Computed values

We ran ωB97M-V//ωB97X-D3(BJ) on the gas-phase dissociation ZnMe⁻ → Zn + CH3⁻ (remark: not checked against measurements) and found that its ΔE_diss(0 K) is 1.40 eV.

When a Cl atom (in Cl4Si2; bonded to Si; Cl-Si 2.05 Å) of reacted Si2Cl6 (split into Cl4Si2 (on O and Zr) and 2 × Cl (on Zr)) on pristine monoclinic ZrO₂(1̄11) (areal coverage of 0.75 per square nanometer) is calculated with PBEsol ΔSCF on r2SCAN+rVV10 geometries (remark: not checked against measurements; other products may be lower), the Cl 2p3/2 XPS chemical shift referenced to the Cl atom bonded to Si in the free Si₂Cl₆ molecule is -0.79 eV.